Simulation summary

Crystal	Symmetry	Case	Method	Theoretical band gap [eV]
orthorhombic ScInGaN3	#44	(001) plane strained biaxially by +1.2%	B3LYP	2.67
tetragonal Al2SbAs	#115	P222-ordered	HSE	1.39
orthorhombic GeTeO4	#65	at 15 gigapascals	GW (G0W0 from PBE)	1.08
cubic GeHfO4	#216	-	PBE0	6.88